{"compound": "InGaZnO4 (amorphous)", "system": "O atom (bonded to 1 In and 2 Ga; 2.76 Å from the defect) at an O vacancy holding two H (charge 0; as two H on metals; the missing O was bonded to 2 In and 1 Ga; nearest metals In at 2.0 Å, Ga at 2.0 Å, In at 2.9 Å, Ga at 3.6 Å and Ga at 3.9 Å)", "method": "DFT-r2SCAN", "remark": "not checked against measurements; a learned potential made the glass; includes a lasting rearrangement of the glass; with the core hole its sign may differ", "initial-state O 1s core-level binding energy shift relative to the O average in the defect-free film [eV]": -0.24, "defect-induced initial-state shift in the O 1s binding energy of the same atom [eV]": -0.24}